{"compound": "Mg substituting for Ga at the Pd(001)/GaAs(001) interface", "system": "1.56·10¹⁴ at./cm²", "method": "hybrid DFT (HSE06)", "remark": "the reference site may not be converged; an idealized interface; the same calculation in r2SCAN failed its lab check on Si and Ge", "ΔE_seg (GaAs bulk → interface) [eV]": -0.64}
{"compound": "P_Si substitutional impurity at the NiSi(101)∥Si(111) interface", "system": "0.97·10¹⁴ at./cm²", "method": "DFT (r2SCAN)", "remark": "an idealized interface; this method failed its lab check", "E(impurity at interface) − E(impurity in bulk Si) [eV]": -1.34, "ΔE_seg (NiSi bulk → interface) [eV]": -1.21, "change in electron barrier height upon doping [eV]": -0.01}
{"compound": "SiO2/Si(110) graded interface with P substituted for Si", "system": "1.59·10¹⁴ at./cm²", "method": "DFT (r2SCAN)", "remark": "a nearly equal site gives another shift; an idealized interface; this method failed its lab check", "E(impurity at interface) − E(impurity in bulk Si) [eV]": -0.01}
{"compound": "Co replacing Ti at the interface between C49-TiSi2(131) and Si(111)", "system": "1.3·10¹⁴ at./cm²", "method": "DFT (r2SCAN)", "remark": "another sort of site lies lower; a nearly equal site gives another shift; an idealized interface; this method failed its lab check", "dopant energy at the interface minus that in bulk C49-TiSi2 [eV]": -1.47, "change in electron barrier height upon doping [eV]": -0.11}
{"compound": "In_Si substitutional impurity at the Y3Si5(0001)∥Si(111) interface", "system": "1.3·10¹⁴ at./cm²", "method": "DFT (r2SCAN)", "remark": "a nearly equal site gives another shift; the reference site may not be converged; an idealized interface; this method failed its lab check", "E(impurity at interface) − E(impurity in bulk Si) [eV]": -0.97, "ΔE_seg (Y3Si5 bulk → interface) [eV]": 0.06, "partition energy ΔE_part (Y3Si5 − Si) [eV]": -1.04}
{"compound": "N_Ge substitutional impurity at the NiGe(010)∥Ge(001) interface", "system": "1.55·10¹⁴ at./cm²", "method": "DFT (r2SCAN)", "remark": "another sort of site lies lower; an idealized interface; this method failed its lab check", "E(impurity at interface) − E(impurity in bulk Ge) [eV]": -1.80, "ΔE_seg (NiGe bulk → interface) [eV]": -1.85, "partition energy ΔE_part (NiGe − Ge) [eV]": 0.06}
{"compound": "O interstitial at the interface between the Si layer and the underlying Si0.75Ge0.25(001)", "system": "1.66·10¹⁴ at./cm²", "method": "DFT (r2SCAN)", "remark": "the alloy is an ordered stand-in; a nearly equal site gives another shift", "ΔE_seg (Si0.75Ge0.25 bulk → interface) [eV]": 0.02, "E(impurity at interface) − E(impurity in bulk Si) [eV]": -0.03, "energy of transfer from bulk Si0.75Ge0.25 to bulk silicon [eV]": 0.05, "shift of ΔEv and ΔEc (Si − Si0.75Ge0.25) [eV]": -0.06}
{"compound": "Sb_Si substitutional impurity at the Sc3Si5(11-20)∥Si(001) interface", "system": "0.56·10¹⁴ at./cm²", "method": "DFT (r2SCAN)", "remark": "an idealized interface; this method failed its lab check", "E(impurity at interface) − E(impurity in bulk Si) [eV]": -1.26, "ΔE_seg (Sc3Si5 bulk → interface) [eV]": -0.48}